crystal; space group; functional; result
MnNiSb6; C2/m; r²SCAN; "plasma frequency ωp 2.99 eV; rms Fermi velocity ⟨v_F²⟩^(1/2) 4.45 ×10⁵ m/s; electrical resistivity times electron MFP 26.3 ×10⁻¹⁶ Ω m²; minimum plasma energy ħω_p 2.92 eV; ħω_p (max) 3.10 eV; ρλ product along the best axis 24.9 ×10⁻¹⁶ Ω m²"
B2 CdHo; -; r²SCAN; "plasma frequency ωp 4.44 eV; rms Fermi velocity ⟨v_F²⟩^(1/2) 4.90 ×10⁵ m/s; electrical resistivity times electron MFP 12.7 ×10⁻¹⁶ Ω m²"
LaNiSi; I41md, tetragonal; r²SCAN; "plasma frequency ωp 2.72 eV; rms Fermi velocity ⟨v_F²⟩^(1/2) 2.66 ×10⁵ m/s; electrical resistivity times electron MFP 20.6 ×10⁻¹⁶ Ω m²; minimum plasma energy ħω_p 2.24 eV; ħω_p (max) 2.94 eV; ρλ product along the best axis 17.3 ×10⁻¹⁶ Ω m²"
AuGe3La2Pd4; P-4m2, tetragonal; r²SCAN; "plasma frequency ωp 4.33 eV; rms Fermi velocity ⟨v_F²⟩^(1/2) 4.98 ×10⁵ m/s; electrical resistivity times electron MFP 14.1 ×10⁻¹⁶ Ω m²; minimum plasma energy ħω_p 3.32 eV; ħω_p (max) 4.76 eV; ρλ product along the best axis 11.8 ×10⁻¹⁶ Ω m²"
Au5Mg4Sn; P4/mmm, tetragonal; r²SCAN; "plasma frequency ωp 6.81 eV; rms Fermi velocity ⟨v_F²⟩^(1/2) 11.1 ×10⁵ m/s; electrical resistivity times electron MFP 12.4 ×10⁻¹⁶ Ω m²; minimum plasma energy ħω_p 6.29 eV; ħω_p (max) 7.06 eV; ρλ product along the best axis 11.7 ×10⁻¹⁶ Ω m²"
HfZrC; C2/m; r²SCAN; "plasma frequency ωp 3.85 eV; rms Fermi velocity ⟨v_F²⟩^(1/2) 4.05 ×10⁵ m/s; electrical resistivity times electron MFP 14.6 ×10⁻¹⁶ Ω m²; minimum plasma energy ħω_p 3.11 eV; ħω_p (max) 4.24 eV; ρλ product along the best axis 12.4 ×10⁻¹⁶ Ω m²"
GePt2Rh; Fmmm, orthorhombic; r²SCAN; "plasma frequency ωp 3.05 eV; rms Fermi velocity ⟨v_F²⟩^(1/2) 2.46 ×10⁵ m/s; electrical resistivity times electron MFP 13.9 ×10⁻¹⁶ Ω m²; minimum plasma energy ħω_p 2.77 eV; ħω_p (max) 3.28 eV; ρλ product along the best axis 11.8 ×10⁻¹⁶ Ω m²"
ordered SrGa0.25Al0.75; Pmm2, orthorhombic; r²SCAN; "plasma frequency ωp 2.78 eV; rms Fermi velocity ⟨v_F²⟩^(1/2) 3.65 ×10⁵ m/s; electrical resistivity times electron MFP 25.1 ×10⁻¹⁶ Ω m²; minimum plasma energy ħω_p 1.87 eV; ħω_p (max) 3.39 eV; ρλ product along the best axis 16.5 ×10⁻¹⁶ Ω m²"
Rh4Sn5; Fmmm, orthorhombic; r²SCAN; "plasma frequency ωp 3.22 eV; rms Fermi velocity ⟨v_F²⟩^(1/2) 4.88 ×10⁵ m/s; electrical resistivity times electron MFP 25.0 ×10⁻¹⁶ Ω m²; minimum plasma energy ħω_p 2.61 eV; ħω_p (max) 4.12 eV; ρλ product along the best axis 16.6 ×10⁻¹⁶ Ω m²"
Sc2GaAl2; Amm2; r²SCAN; "plasma frequency ωp 3.50 eV; rms Fermi velocity ⟨v_F²⟩^(1/2) 3.96 ×10⁵ m/s; electrical resistivity times electron MFP 18.4 ×10⁻¹⁶ Ω m²; minimum plasma energy ħω_p 2.80 eV; ħω_p (max) 4.23 eV; ρλ product along the best axis 16.3 ×10⁻¹⁶ Ω m²"
Hf2Ru3In; P4/mmm; r²SCAN; "plasma frequency ωp 4.52 eV; rms Fermi velocity ⟨v_F²⟩^(1/2) 6.03 ×10⁵ m/s; electrical resistivity times electron MFP 15.4 ×10⁻¹⁶ Ω m²; minimum plasma energy ħω_p 4.51 eV; ħω_p (max) 4.52 eV; ρλ product along the best axis 13.9 ×10⁻¹⁶ Ω m²"
La5Sc; R32, rhombohedral; r²SCAN; "plasma frequency ωp 1.64 eV; rms Fermi velocity ⟨v_F²⟩^(1/2) 1.84 ×10⁵ m/s; electrical resistivity times electron MFP 35.6 ×10⁻¹⁶ Ω m²; minimum plasma energy ħω_p 1.46 eV; ħω_p (max) 1.72 eV; ρλ product along the best axis 32.7 ×10⁻¹⁶ Ω m²"
La8NiIn3; P63mc; r²SCAN; "plasma frequency ωp 1.21 eV; rms Fermi velocity ⟨v_F²⟩^(1/2) 1.54 ×10⁵ m/s; electrical resistivity times electron MFP 57.6 ×10⁻¹⁶ Ω m²; minimum plasma energy ħω_p 1.17 eV; ħω_p (max) 1.30 eV; ρλ product along the best axis 50.3 ×10⁻¹⁶ Ω m²"
Hf8Zr3; R-3m; r²SCAN; "plasma frequency ωp 5.47 eV; rms Fermi velocity ⟨v_F²⟩^(1/2) 4.34 ×10⁵ m/s; electrical resistivity times electron MFP 7.61 ×10⁻¹⁶ Ω m²; minimum plasma energy ħω_p 4.98 eV; ħω_p (max) 5.70 eV; ρλ product along the best axis 6.89 ×10⁻¹⁶ Ω m²"
Mg2Hf4Zr; Cmmm; r²SCAN; "plasma frequency ωp 3.41 eV; rms Fermi velocity ⟨v_F²⟩^(1/2) 3.65 ×10⁵ m/s; electrical resistivity times electron MFP 17.2 ×10⁻¹⁶ Ω m²; minimum plasma energy ħω_p 2.56 eV; ħω_p (max) 3.88 eV; ρλ product along the best axis 13.2 ×10⁻¹⁶ Ω m²"
BaGa2LaPd2; P-3m1, trigonal; r²SCAN; "plasma frequency ωp 4.13 eV; rms Fermi velocity ⟨v_F²⟩^(1/2) 5.07 ×10⁵ m/s; electrical resistivity times electron MFP 16.0 ×10⁻¹⁶ Ω m²; minimum plasma energy ħω_p 3.15 eV; ħω_p (max) 4.54 eV; ρλ product along the best axis 14.2 ×10⁻¹⁶ Ω m²"